Calculated properties

| crystal | case | functional | remark | result |
|---|---|---|---|---|
| reaction Mo(CH2CHCH2)Cp(CO)2* + O* → Mo(CH2CCH2)Cp(CO)2* + OH* on Mo(321) | - | harmonic transition-state theory on RPBE//rev-vdW-DF2 | the barrier may be far too high, as the path may not begin at the reactant's lowest pose; only an estimate, as no saddle converged | log₁₀(k_1/s⁻¹), forward step, per site with θ = 1 for each adsorbed reactant, T = 200 °C -1.3; log₁₀(k_1/s⁻¹), forward step, per site with θ = 1 for each adsorbed reactant, T = 300 °C 1.4; log₁₀(k_1/s⁻¹), forward step, per site with θ = 1 for each adsorbed reactant, T = 400 °C 3.3; lg(k_rev/s⁻¹) at 300 °C, site-normalised, unit coverages 2.0 |
| reaction Al(iPr-amd)* → Al* + iPr-amd* on Al-terminated θ-CuAl2(001) | iPr-amd: N,N'-diisopropylacetamidinate | harmonic transition-state theory on RPBE//rev-vdW-DF2 | no saddle, as the path falls straight to the products | log10 of the forward rate constant in s⁻¹ at 200 °C 12.4; log10 of the forward rate constant in s⁻¹ at 300 °C 12.6; log10 of the forward rate constant in s⁻¹ at 400 °C 12.8; lg(k_rev/s⁻¹) at 300 °C, site-normalised, unit coverages 4.4 |
| CH₃CHCH₂_ad → CH₃CCH₂_ad + H_ad on Al-terminated γ-TiAl (110) | - | harmonic transition-state theory on rev-vdW-DF2 | this method missed its lab check on barriers | log10 of the forward rate constant in s⁻¹ at 200 °C 7.8; log10 of the forward rate constant in s⁻¹ at 300 °C 8.3; log10 of the forward rate constant in s⁻¹ at 400 °C 8.6; lg(k_rev/s⁻¹) at 300 °C, site-normalised, unit coverages 5.0; log10 of the reactive sticking probability at 300 °C -4.3 |
| I atom transfer from adsorbed AlClI₃ to the Al-terminated Al₃Ti(110) surface, leaving AlClI₂* | - | harmonic transition-state theory on r2SCAN+rVV10//rev-vdW-DF2 | the same calculation in rev-vdW-DF2 missed its lab check on barriers; a bond is so stretched that an adsorbate may be little more than its pieces; further bonds break past the saddle | log10 of the forward rate constant in s⁻¹ at 200 °C 12.0; log10 of the forward rate constant in s⁻¹ at 300 °C 12.1; log10 of the forward rate constant in s⁻¹ at 400 °C 12.1 |
| the reaction CCCH2CHO* → CH2CHO* + C2* on W(110) | - | harmonic transition-state theory on r2SCAN+rVV10//rev-vdW-DF2 | the same calculation in rev-vdW-DF2 missed its lab check on barriers | log10 of the forward rate constant in s⁻¹ at 200 °C 6.8; log10 of the forward rate constant in s⁻¹ at 300 °C 7.9; log10 of the forward rate constant in s⁻¹ at 400 °C 8.7; lg(k_rev/s⁻¹) at 300 °C, site-normalised, unit coverages 2.3 |
| surface reaction CH₂CHCHCH₂O_ads → CH₂CHCHCHO_ads + H_ads on single-crystal Ir(211) | - | harmonic transition-state theory on RPBE//rev-vdW-DF2 | - | log10 of the forward rate constant in s⁻¹ at 200 °C 5.1; log10 of the forward rate constant in s⁻¹ at 300 °C 6.4; log10 of the forward rate constant in s⁻¹ at 400 °C 7.4; lg(k_rev/s⁻¹) at 300 °C, site-normalised, unit coverages -0.2 |
| Cl atom transfer from adsorbed Al(CH₃)₂Cl₂ to the Al-terminated Al₃Ta(110) surface, leaving Al(CH₃)₂Cl* | - | harmonic transition-state theory on optB88-vdW//rev-vdW-DF2 | the same calculation in rev-vdW-DF2 missed its lab check on barriers; an earlier saddle may be higher | log10 of the forward rate constant in s⁻¹ at 200 °C 6.6; log10 of the forward rate constant in s⁻¹ at 300 °C 7.7; log10 of the forward rate constant in s⁻¹ at 400 °C 8.5; lg(k_rev/s⁻¹) at 300 °C, site-normalised, unit coverages 7.7 |
| the reaction Ru(C2H4)Cl3* → RuCl3* + C2H4* on Ru(0001) | - | harmonic transition-state theory on r2SCAN+rVV10//rev-vdW-DF2 | the same calculation in rev-vdW-DF2 missed its lab check on barriers; further bonds break past the saddle | log10 of the forward rate constant in s⁻¹ at 200 °C 7.2; log10 of the forward rate constant in s⁻¹ at 300 °C 8.3; log10 of the forward rate constant in s⁻¹ at 400 °C 9.0; lg(k_rev/s⁻¹) at 300 °C, site-normalised, unit coverages 10.5 |
| surface reaction CH₃NCH_ads → CH₃N_ads + CH_ads at the N/Ti-terminated (100) surface of TiN | - | harmonic transition-state theory on RPBE//rev-vdW-DF2 | - | log10 of the forward rate constant in s⁻¹ at 200 °C -4.8; log10 of the forward rate constant in s⁻¹ at 300 °C -1.7; log10 of the forward rate constant in s⁻¹ at 400 °C 0.5; lg(k_rev/s⁻¹) at 300 °C, site-normalised, unit coverages 6.7 |
| surface reaction CF₂O_ads → CF₂_ads + O_ads on single-crystal Rh(111) | - | harmonic transition-state theory on optB88-vdW//rev-vdW-DF2 | the same calculation in rev-vdW-DF2 missed its lab check on barriers | log10 of the forward rate constant in s⁻¹ at 200 °C 3.3; log10 of the forward rate constant in s⁻¹ at 300 °C 5.0; log10 of the forward rate constant in s⁻¹ at 400 °C 6.3; lg(k_rev/s⁻¹) at 300 °C, site-normalised, unit coverages 3.9; log10 of the reactive sticking probability at 300 °C -7.0 |
| surface reaction CH₃N(CH)CHCH(O)N(CH₃)CH₃_ads → CH₃N(C)CHCH(O)N(CH₃)CH₃_ads + H_ads on single-crystal Co(0001) | - | harmonic transition-state theory on rev-vdW-DF2 | this method missed its lab check on barriers | log10 of the forward rate constant in s⁻¹ at 200 °C 9.8; log10 of the forward rate constant in s⁻¹ at 300 °C 10.4; log10 of the forward rate constant in s⁻¹ at 400 °C 10.9; lg(k_rev/s⁻¹) at 300 °C, site-normalised, unit coverages 7.9 |
| H atom transfer from adsorbed C₂H₂ to the Si-terminated CoSi₂(111) surface, leaving CHC* | - | harmonic transition-state theory on optB88-vdW//rev-vdW-DF2 | the same calculation in rev-vdW-DF2 missed its lab check on barriers | log10 of the forward rate constant in s⁻¹ at 200 °C -3.7; log10 of the forward rate constant in s⁻¹ at 300 °C -0.7; log10 of the forward rate constant in s⁻¹ at 400 °C 1.4; lg(k_rev/s⁻¹) at 300 °C, site-normalised, unit coverages 5.8; log10 of the reactive sticking probability at 300 °C 0.0 |
| SiF₄(ads) → SiF₃(ads) + F(ads) on Si-terminated C54-phase TiSi₂(111) | - | harmonic transition-state theory on optB88-vdW//rev-vdW-DF2 | the same calculation in rev-vdW-DF2 missed its lab check on barriers; DFT didn't follow the whole path | log10 of the forward rate constant in s⁻¹ at 200 °C 3.4; log10 of the forward rate constant in s⁻¹ at 300 °C 4.8; log10 of the forward rate constant in s⁻¹ at 400 °C 5.8; lg(k_rev/s⁻¹) at 300 °C, site-normalised, unit coverages 3.8; log10 of the reactive sticking probability at 300 °C -7.9 |
| reaction CpH* → (Cp)* + H* on Si-terminated IrSi(011) (axes b < a < c) | - | harmonic transition-state theory on rev-vdW-DF2 | this method missed its lab check on barriers | log10 of the forward rate constant in s⁻¹ at 200 °C 4.5; log10 of the forward rate constant in s⁻¹ at 300 °C 6.1; log10 of the forward rate constant in s⁻¹ at 400 °C 7.2; lg(k_rev/s⁻¹) at 300 °C, site-normalised, unit coverages 8.1; log10 of the reactive sticking probability at 300 °C 0.0 |
| the reaction SiBrN(CH3)2* → SiN(CH3)2* + Br* on Si-terminated hexagonal MoSi2(10-11) | - | harmonic transition-state theory on optB88-vdW//rev-vdW-DF2 | the same calculation in rev-vdW-DF2 missed its lab check on barriers | log10 of the forward rate constant in s⁻¹ at 200 °C 8.0; log10 of the forward rate constant in s⁻¹ at 300 °C 8.9; log10 of the forward rate constant in s⁻¹ at 400 °C 9.6 |
| the reaction CH3O* → HCHO* + H* on Si-terminated Mo3Si(110) | - | harmonic transition-state theory on optB88-vdW//rev-vdW-DF2 | the same calculation in rev-vdW-DF2 missed its lab check on barriers | log10 of the forward rate constant in s⁻¹ at 200 °C 0.4; log10 of the forward rate constant in s⁻¹ at 300 °C 2.4; log10 of the forward rate constant in s⁻¹ at 400 °C 3.8; lg(k_rev/s⁻¹) at 300 °C, site-normalised, unit coverages 10.1 |
| CH₃NH(a) → CH₃(a) + NH(a) on the copper (111) surface | - | harmonic transition-state theory on r2SCAN+rVV10//rev-vdW-DF2 | the same calculation in rev-vdW-DF2 missed its lab check on barriers | log10 of the forward rate constant in s⁻¹ at 200 °C -3.8; log10 of the forward rate constant in s⁻¹ at 300 °C -0.8; log10 of the forward rate constant in s⁻¹ at 400 °C 1.2; lg(k_rev/s⁻¹) at 300 °C, site-normalised, unit coverages 0.2 |
| elementary step CH₃N(C)CH₃* → N(CH₃)₂* + C* on RhAl(110) with mixed Al/Rh termination | - | harmonic transition-state theory on r2SCAN+rVV10//rev-vdW-DF2 | the same calculation in rev-vdW-DF2 missed its lab check on barriers | log10 of the forward rate constant in s⁻¹ at 200 °C -7.2; log10 of the forward rate constant in s⁻¹ at 300 °C -3.7; log10 of the forward rate constant in s⁻¹ at 400 °C -1.2; lg(k_rev/s⁻¹) at 300 °C, site-normalised, unit coverages 8.9 |
| the reaction Ni(CH2CHCH2)* → Ni* + CH2CHCH2* on Ni/Si-terminated NiSi(111) | - | harmonic transition-state theory on optB88-vdW//rev-vdW-DF2 | the same calculation in rev-vdW-DF2 missed its lab check on barriers; the saddle has no imaginary mode on a rigid slab | log10 of the forward rate constant in s⁻¹ at 200 °C 2.1; log10 of the forward rate constant in s⁻¹ at 300 °C 3.9; log10 of the forward rate constant in s⁻¹ at 400 °C 5.2; lg(k_rev/s⁻¹) at 300 °C, site-normalised, unit coverages 0.2 |
| reaction SiH2Br* → SiH2* + Br* on Si-terminated ZrSi2(021) (axes c < a < b) | - | harmonic transition-state theory on optB88-vdW//rev-vdW-DF2 | the same calculation in rev-vdW-DF2 missed its lab check on barriers | log10 of the forward rate constant in s⁻¹ at 200 °C 8.1; log10 of the forward rate constant in s⁻¹ at 300 °C 8.9; log10 of the forward rate constant in s⁻¹ at 400 °C 9.5; lg(k_rev/s⁻¹) at 300 °C, site-normalised, unit coverages 3.8 |
| Ta(CH₃)₂Cl(ads) → Ta(CH₃)Cl(ads) + CH₃(ads) on TaSi₂(101̄2) with Si termination | - | harmonic transition-state theory on RPBE//rev-vdW-DF2 | the surface itself rearranges | log10 of the forward rate constant in s⁻¹ at 200 °C 8.1; log10 of the forward rate constant in s⁻¹ at 300 °C 8.9; log10 of the forward rate constant in s⁻¹ at 400 °C 9.5 |
| loss of one H atom from adsorbed CH₂ to the Al/Sc-terminated Al₃Sc(111) surface, leaving CH* and H* | - | harmonic transition-state theory on RPBE//rev-vdW-DF2 | - | log10 of the forward rate constant in s⁻¹ at 200 °C 0.6; log10 of the forward rate constant in s⁻¹ at 300 °C 2.8; log10 of the forward rate constant in s⁻¹ at 400 °C 4.4; lg(k_rev/s⁻¹) at 300 °C, site-normalised, unit coverages 6.6 |
| reaction of adsorbed MoO₂(NH₂)Br₂ with adsorbed H to produce adsorbed MoO₂(NH₂)Br and HBr on the Mo/N-terminated (001) surface of β-Mo₂N | - | harmonic transition-state theory on rev-vdW-DF2 | this method missed its lab check on barriers; a much lower path may exist; only an estimate, as no saddle converged | log₁₀(k_1/s⁻¹), forward step, per site with θ = 1 for each adsorbed reactant, T = 200 °C -8.6; log₁₀(k_1/s⁻¹), forward step, per site with θ = 1 for each adsorbed reactant, T = 300 °C -5.1; log₁₀(k_1/s⁻¹), forward step, per site with θ = 1 for each adsorbed reactant, T = 400 °C -2.6; lg(k_rev/s⁻¹) at 300 °C, site-normalised, unit coverages 2.5 |
| reaction Ta(N(CH3)2)3N* + H* → Ta(N(CH3)2)2N* + HN(CH3)2* on N-terminated ε-TaN(10-11) | - | harmonic transition-state theory on rev-vdW-DF2 | this method missed its lab check on barriers; a lower path, on which other bonds change too, may exist | log₁₀(k_1/s⁻¹), forward step, per site with θ = 1 for each adsorbed reactant, T = 200 °C -10.1; log₁₀(k_1/s⁻¹), forward step, per site with θ = 1 for each adsorbed reactant, T = 300 °C -6.0; log₁₀(k_1/s⁻¹), forward step, per site with θ = 1 for each adsorbed reactant, T = 400 °C -3.1; lg(k_rev/s⁻¹) at 300 °C, site-normalised, unit coverages -5.9 |